Computed values

With r²SCAN+rVV10, we obtain for a (105)-oriented intermetallic Ta2Cr surface (I4/mmm) a WF of 4.26 eV. Calculations on the (112) surface of Ti5InSb2 (I4/mcm) with r2SCAN yield a WF of 3.71 eV. With r2SCAN, we obtain for a (201)-oriented surface of lutetium nickel phosphide LuNi4P2 (P4_2/mnm) (treated as non-magnetic) a WF of 4.27 eV. With r2SCAN, we obtain for a (001)-oriented intermetallic Pd2Ag2Al surface (I4/mmm) a WF of 4.11 eV. Calculations on a (001)-oriented surface of zirconium tin selenide ZrSnSe4 (P2/m) with r2SCAN yield a WF of 6.17 eV. Calculations on a (100)-oriented L21 SnMnCu2 surface with r2SCAN yield a WF of 4.31 eV. Calculations on a (001)-oriented intermetallic Sc2Zr2Co2In5 surface (P2/m) with r2SCAN yield a WF of 4.05 eV. With r²SCAN+rVV10, we obtain for a (0001)-oriented LiSb2Te4 surface (R-3m) a WF of 5.11 eV.